DFT results

* CsTa2WTeSe3S2 (Cm): r2SCAN density 6.51 g/cm³, energy above competing phases 9 meV/atom, cohesive energy 5.04 eV/atom, states at Fermi level 0.36 per eV per atom